Calculated properties

crystal & case & theory & remark & IR intensity per cell with the field normal to the surface [km/mol] \\
\hline
Si(110) slab with H atoms on the remaining surface sites & band of the bend of SiH bonded to two Cl and Ge (the higher in wavenumber of 2 such; one mode per cell) at the reacting site after the step SiH2Cl2(g) → SiHCl2* + H* (at two bonded surface atoms (bare Ge and bare Ge)), slab model with a cell area of 1.3 nm² & PBEsol & not checked against measurements; the product may have lower forms & 0.0 \\
bare α-quartz SiO2(0001), closed by siloxane bridges & band of the antisymmetric C-H stretch of CH2 bonded to C and N (mixed with the antisymmetric C-H stretch of CH3 bonded to N; the lower in wavenumber of 2 such; one mode per cell) at the reacting site after the step Hf(NEtMe)4 → Hf(NEtMe)3* + NEtMe*, slab model with a cell area of 1.4 nm² & r2SCAN+rVV10 & not checked against measurements; the product may have lower forms & 13 \\